DFT results

Formula & Space group & System & Method & Result & experiment \\
\hline
Pd$_2$NiSn & P4/nmm, tetragonal & - & PBEsol & N(E) within ~0.2 eV of E$_F$ 0.424 states/eV per atom; polycrystalline shear modulus in the Voigt-Reuss-Hill approximation 52.19 GPa; E$_{VRH}$ 142.9 GPa; C$_{11}$ 236.4 GPa; C$_{12}$ 148.1 GPa; C$_{13}$ 164.3 GPa & - \\
Ni2S3 & R-3 & on the lattice of Ni2Se3 & LDA & N(E) within ~0.2 eV of E$_F$ 0.649 states/eV per atom & - \\
PtS & F-43m & - & RPA@r2SCAN & formation energy 0.13 eV per atom & PtS (cooperite, P42/mmc): formation enthalpy -81.6 kJ/mol \\
ordered W₀.₅Mo₀.₅AsBr & P3m1, trigonal & under biaxial strain of +2% in the (0001) plane & r2SCAN+rVV10 & cell volume per atom 21.2 Å3/atom & - \\